DFT results

Within PBEsol, Ti6O11 (space group C2/m, monoclinic) is found to have a direction-averaged CLTE (PBEsol, full QHA, T = 300 K) of 8.7 ×10⁻⁶ K⁻¹ and a fraction of the positive contribution to thermal expansion canceled by modes with negative Grüneisen parameters at room temperature (PBEsol) of 3 %.